Computed values

## w-aluminum nitride, Hf interstitial migration, path: the lowest for long-range travel within one plane, charge +2
r²SCAN results
remark: not checked against measurements
migration barrier: 2.57 eV

## amorphous-phase InGaZnO4, Ga atom (bonded to 4 O; 2.58 Å from the defect) at interstitial H (charge +1; as a hydroxyl; nearest metals In at 2.3 Å, Ga at 2.4 Å, In at 2.5 Å, Ga at 2.6 Å and Ga at 2.9 Å)
LAK on r²SCAN geometries results
remark: such values missed their lab check; a learned potential made the glass
quadrupole coupling C_Q of ⁷¹Ga: -22.0 MHz